Calculated properties

HSE06 gives an atomically thin sheet of ordered Hf0.25Zr0.75S2 an electron affinity of 5.1 eV. MACE-MPA-0 (machine-learned potential) gives neutral Sb on the Ga site (site 5 of 5) in Ga5Al2As4Sb3 [P1, triclinic] (42-atom cell, from the pure elements) a defect formation energy of 1.4 eV. r2SCAN gives the (010) surface of ZrPdGe [P21/m] (5.9 Å film) a mean distance to the nearest neighbour of 2.590 Å, a distance between the film's outermost nuclei of 4.380 Å and a shortest distance between two atoms of 2.461 Å. LDA predicts that Sn2TeS6 [P-31m, trigonal] has a mean electron mass of 0.69 electron masses. HSE12s predicts that the (100) surface of VCoGe [Pnma] (14.9 Å film) has a work function of 4.0 eV. HSE06 gives Y5RhPd4 [P4/mmm] a density of states within about 0.2 eV of the Fermi level of 0.475 states/eV per atom. HSE03 gives Mg4Pd5Au(110) surface [P4/mmm, tetragonal] (6.8 Å film) a density of states within about 0.2 eV of the Fermi level of 0.276 states/eV per atom. LDA predicts that a substitutional Sc impurity at the In site in rock-salt indium(II) selenide [Fm-3m, cubic] (3.7% Sc) (remark: doubtful: the k-mesh, or the interpolation on it, may be too coarse) has a density of states within about 0.4 eV of the Fermi level of 0.386 states/eV per atom. optB88-vdW predicts that ordered Sn0.25Ge0.75Se0.75Te0.25 [R3m, rhombohedral] has a calculated widest gap near the Fermi level of 0.279 eV and a calculated gap between filled and empty levels of 0.279 eV. TM predicts that Mg3CdZn2S6 [Cm, monoclinic] has a calculated band gap of 2.1 eV. HSE06 predicts that a neutral Al vacancy (site 1 of 2) in ordered Al2Zr0.5Ti0.5O5 [Amm2, orthorhombic] (48-atom cell) has a calculated widest gap near the Fermi level of 2.466 eV, a calculated gap between filled and empty levels of 2.466 eV, a net spin moment of the cell of 3 μB and a largest spin moment on one atom of 0.778 μB. r2SCAN gives a substitutional Au impurity at the Zn site in La2Pt3Zn2 [P21/m, monoclinic] (1 in 8) a density of states within about 0.4 eV of the Fermi level of 0.477 states/eV per atom. EV93 predicts that a neutral N interstitial in Sr3CaZn2 [P4/mmm] (24-atom cell) has a density of states within about 0.4 eV of the Fermi level of 0.780 states/eV per atom. HSE06 gives a neutral Pt vacancy (site 1 of 4) in Pt2Cu3 [Pm, monoclinic] (30-atom cell) a density of states within about 0.4 eV of the Fermi level of 0.332 states/eV per atom. rVV10 gives Tl3BS3 [P21/m, monoclinic] a lattice constant a of 5.483 Å, a lattice constant b of 9.917 Å and a lattice constant c of 6.701 Å. PBEsol gives Mg2YAg [F-43m, cubic] an energy of formation of -0.2 eV per atom.